Simulation summary

HSE06 + spin-orbit coupling gives the In0.1875Ga0.8125As0.25Sb0.75–In0.5Al0.125Ga0.375As0.6875Sb0.3125 heterointerface, strained to GaSb (001) a hole barrier from the first layer into the second of 0.238 eV and a theoretical first layer's gap of 0.313 eV.
HSE06 + spin-orbit coupling predicts that the ZnMgSe (Zn fraction 0.75)–InAlP (In fraction 0.125) heterointerface, strained to GaAs0.6875P0.3125 (110) has a hole barrier from the first layer into the second of -0.221 eV, a theoretical first layer's gap of 2.54 eV and a theoretical second layer's gap of 2.17 eV.
a dielectric-dependent hybrid + spin-orbit coupling predicts that the β-(Al0.125Ga0.875)2O3–β-(Al0.375Ga0.625)2O3 heterointerface, strained to β-(Al0.125Ga0.875)2O3 (−201) (remark: this method failed a lab check: barrier for holes) has a hole barrier from the first layer into the second of 0.104 eV.
a dielectric-dependent hybrid + spin-orbit coupling gives β-Al0.75In0.25GaO3/β-Al1.5In0.25Ga0.25O3 on β-Al1.25Ga0.75O3(010) (remark: this method failed a lab check: barrier for holes) a hole barrier from the first layer into the second of 0.257 eV.
a dielectric-dependent hybrid + spin-orbit coupling gives the K0.5Na0.5SbO3–PbTiO3 heterointerface, strained to KTaO3 (001) a hole barrier from the first layer into the second of -1.62 eV, a theoretical first layer's gap of 1.95 eV and a theoretical second layer's gap of 2.37 eV.
a dielectric-dependent hybrid + spin-orbit coupling gives the β-Al0.25In0.25Ga1.5O3–β-Al0.5In0.25Ga1.25O3 heterointerface, strained to β-Al0.25In0.25Ga1.5O3 (010) (remark: this method failed a lab check: barrier for holes) a hole barrier from the first layer into the second of -0.0700 eV.
a dielectric-dependent hybrid + spin-orbit coupling gives the SrGeO3–PbTiO3 heterointerface, strained to CaTiO3 (001) a hole barrier from the first layer into the second of -1.43 eV, a theoretical first layer's gap of 2.47 eV and a theoretical second layer's gap of 2.16 eV.
HSE06 + spin-orbit coupling gives In0.3125Ga0.6875As/Al0.5Ga0.5As0.5Sb0.5 on In0.375Al0.625As(001) a hole barrier from the first layer into the second of -0.204 eV and a theoretical first layer's gap of 0.719 eV.
HSE06 + spin-orbit coupling predicts that the Ge–ZnSSe (Se fraction 0.75) heterointerface, strained to GaAs (110) has a hole barrier from the first layer into the second of 1.63 eV, a theoretical first layer's gap of 0.711 eV and a theoretical second layer's gap of 2.37 eV.
HSE06 + spin-orbit coupling predicts that the AlGaN (Al fraction 0.625)–AlGaN (Al fraction 0.75) heterointerface, strained to Al0.625Ga0.375N (0001) (remark: this method failed a lab check: barrier for holes) has a hole barrier from the first layer into the second of 0.0634 eV.
a dielectric-dependent hybrid + spin-orbit coupling predicts that β-Al0.5In0.25Ga1.25O3/β-Al0.75Ga1.25O3 on β-Ga2O3(010) (remark: this method failed a lab check: barrier for holes) has a hole barrier from the first layer into the second of 0.0675 eV.
a dielectric-dependent hybrid + spin-orbit coupling predicts that PbTiO3/NaTa0.5Sb0.5O3 on NaTa0.5Sb0.5O3(001) has a hole barrier from the first layer into the second of 2.02 eV, a theoretical first layer's gap of 2.29 eV and a theoretical second layer's gap of 5.51 eV.
HSE06 + spin-orbit coupling predicts that Si0.09375Ge0.90625/GaP0.6875Sb0.3125 on GaAs(110) has a hole barrier from the first layer into the second of 0.369 eV, a theoretical first layer's gap of 0.745 eV and a theoretical second layer's gap of 1.48 eV.
a dielectric-dependent hybrid + spin-orbit coupling predicts that the KNbO3–BaTiO3 heterointerface, strained to PbHfO3 (001) has a hole barrier from the first layer into the second of 0.0341 eV, a theoretical first layer's gap of 2.68 eV and a theoretical second layer's gap of 3.01 eV.
HSE06 + spin-orbit coupling predicts that Al0.125Ga0.875As0.375Sb0.625/Ge0.9375Sn0.0625 on ZnS0.4Te0.6(110) has a hole barrier from the first layer into the second of -0.147 eV, a theoretical first layer's gap of 0.822 eV and a theoretical second layer's gap of 0.114 eV.
a dielectric-dependent hybrid + spin-orbit coupling predicts that PbTiO3/CaSnO3 on SrTiO3(001) has a hole barrier from the first layer into the second of 1.86 eV, a theoretical first layer's gap of 2.41 eV and a theoretical second layer's gap of 5.19 eV.
a dielectric-dependent hybrid + spin-orbit coupling predicts that the SrTiO3–AgTaO3 heterointerface, strained to LaGaO3 (001) has a hole barrier from the first layer into the second of -0.302 eV, a theoretical first layer's gap of 3.46 eV and a theoretical second layer's gap of 3.27 eV.
a dielectric-dependent hybrid + spin-orbit coupling gives β-In0.25Ga1.75O3/β-Al1.25Ga0.75O3 on β-Al0.25Ga1.75O3(001) (remark: this method failed a lab check: barrier for holes) a hole barrier from the first layer into the second of 0.217 eV.
HSE06 + spin-orbit coupling gives the GaN–InAlN (In fraction 0.0625) heterointerface, strained to AlN (0001) (remark: this method failed a lab check: barrier for holes) a hole barrier from the first layer into the second of 0.692 eV.
a dielectric-dependent hybrid + spin-orbit coupling predicts that β-Al0.25Ga1.75O3/β-Al1.5Ga0.5O3 on β-Al0.75Ga1.25O3(010) (remark: this method failed a lab check: barrier for holes) has a hole barrier from the first layer into the second of 0.171 eV.
a dielectric-dependent hybrid + spin-orbit coupling predicts that the Sr0.5Pb0.5Hf0.5Ti0.5O3–KTaO3 heterointerface, strained to Sr0.5Pb0.5Hf0.5Ti0.5O3 (001) has a hole barrier from the first layer into the second of 0.994 eV, a theoretical first layer's gap of 3.41 eV and a theoretical second layer's gap of 3.73 eV.
HSE06 + spin-orbit coupling gives the Ge–ZnCdS (Zn fraction 0.4375) heterointerface, strained to Ge (110) a hole barrier from the first layer into the second of 2.05 eV, a theoretical first layer's gap of 0.716 eV and a theoretical second layer's gap of 2.50 eV.
a dielectric-dependent hybrid + spin-orbit coupling gives β-Al0.75In0.25GaO3/β-Al1.5In0.25Ga0.25O3 on β-Al0.5Ga1.5O3(001) (remark: this method failed a lab check: barrier for holes) a hole barrier from the first layer into the second of 0.258 eV.
a dielectric-dependent hybrid + spin-orbit coupling predicts that the KTaO3–BiAl0.5Sc0.5O3 heterointerface, strained to GdScO3 (001) has a hole barrier from the first layer into the second of -0.419 eV, a theoretical first layer's gap of 3.80 eV and a theoretical second layer's gap of 3.50 eV.